DFT results

With r²SCAN+rVV10, we obtain for Na4Ge2Te5 [P-1] an electron mass (at 15° from the normal to the ac plane) of 0.47 m_e, an electron mass (at 2° from a) of 0.85 m_e and an electron mass (normal to the ab plane) of 8.0 m_e.

Calculations on the 237Np Mössbauer spectrum of AgMg2NpO6 [R3] with r2SCAN yield an isomer shift against NpAl2 (Np) of -78 mm/s.

Calculations on Cm4O3Br4 [Pmm2] with r²SCAN+rVV10 yield an electron mass (along b) of 1.5 m_e, an electron mass (along a) of 1.7 m_e and an electron mass (along c) of 14 m_e.

With r²SCAN + spin-orbit coupling, we obtain for antifluorite rubidium telluride [Fm-3m] a valence spin splitting of 0.00 meV, a valence spin splitting coefficient α of 0.00 eV Å, a conduction spin splitting of 0.00 meV and a conduction spin splitting coefficient α of 0.00 eV Å.

With r²SCAN+U, we obtain for RbCrP2O7 [P21/c] an elastic constant (C46) of -0.6 GPa.

Calculations on ZrNiAl-type LaPdSn with r2SCAN yield an energy of formation of -0.98 eV per atom.

With r2SCAN, we obtain for LiMgPdSb [F-43m] a volume of 17.2 Å³ per atom.

With r2SCAN, we obtain for ScAgAl2 [Pnma] a field gradient Vzz (Sc) of 0.98 ×10²¹ V/m², a field gradient's asymmetry (Sc) of 0.74, a quadrupole coupling size (Sc) of 5.24 MHz, a highest NQR line (Sc) of 1.06 MHz, a field gradient Vzz (Ag) of -1.43 ×10²¹ V/m² and a field gradient's asymmetry (Ag) of 0.70.